DFT results

Crystal, Symmetry, System, Theory, Surface energy per unit area [J m⁻²]
Na2AuBi, Cmcm, (110) surface, r2SCAN, 0.3
orthorhombic K1 O3 Rb1 Si1, "Ama2, #40", (012) face, r2SCAN, 0.5